{"compound": "ThMn₂Ge₂", "space_group": "I4/mmm", "method": "DFT-r2SCAN", "volume per atom [Å^3/atom]": 18.9}
{"compound": "KAcPo₂", "space_group": "I4₁/amd", "method": "r2SCAN+rVV10", "volume per atom [Å^3/atom]": 42.0}
{"compound": "LiCaCu₂Sb₂", "space_group": "P3̄m1", "method": "DFT-r2SCAN", "volume per atom [Å^3/atom]": 20.2}
{"compound": "RbNa₅B₆O₁₂", "space_group": "C2", "method": "DFT-r2SCAN", "volume per atom [Å^3/atom]": 11.8}
{"compound": "rubidium tellurate", "space_group": "Fd3̄m", "method": "DFT-r2SCAN", "volume per atom [Å^3/atom]": 20.1}
{"compound": "AuBr2Cl", "space_group": "C2/m", "method": "r2SCAN+rVV10", "volume per atom [Å^3/atom]": 29.9}
{"compound": "Hf₂Ni₂GaBi", "space_group": "P4̄m2", "system": "non-spin-polarized", "method": "DFT-r2SCAN", "volume per atom [Å^3/atom]": 18.2}
{"compound": "ScNiAs", "space_group": "Pnma", "method": "r2SCAN+rVV10", "volume per atom [Å^3/atom]": 15.0}